First-principles data

(100) NaBGeO4 surface [I-4], t_film = 7.2 Å / mBEEF / electron affinity: 2.2 eV
BeZnTe2, (010) film, about 8 Å thick ({11-20} on the underlying hexagonal axes), with S for the outermost Te / rev-vdW-DF2 / electron affinity: 3.4 eV
Pb3SnS4 [R-3m], (10-10) surface, 4.8 Å film / DFT (LDA) / electron affinity: 4.4 eV
ordered Mg0.5Hg0.5S, (010)-oriented slab, thickness: approx. 9 Å, indexing: ordered cell / DFT (LDA) / electron affinity: 4.4 eV
(100) NaCd2InS4 surface [I-42m], t_film = 12.1 Å / HISS / electron affinity: 4.2 eV
(11-20) FrLuS2 surface [P63/mmc], t_film = 9.9 Å / HSE12 / electron affinity: 1.3 eV
(100) In4AlPSb4 surface [Imm2], t_film = 8.9 Å / HLE17 / electron affinity: 4.6 eV
(100) ordered AgTe0.5S0.5 surface [Cmc21], t_film = 11.1 Å / DFT-PBEsol / electron affinity: 4.6 eV
cadmium iodide, two-dimensional structure / DFT (LDA) / electron affinity: 4.0 eV
USb2O6 [C2/m], sheet, 1 layer / r²SCAN+rVV10+SOC / electron affinity: 4.4 eV
(100) cobalt phosphoselenide surface [Pca21], t_film = 11.0 Å / DFT-r2SCAN / electron affinity: 4.9 eV
RhTeCl [C2/m], sheet, 2 layers / r²SCAN+D3(BJ) / electron affinity: 4.4 eV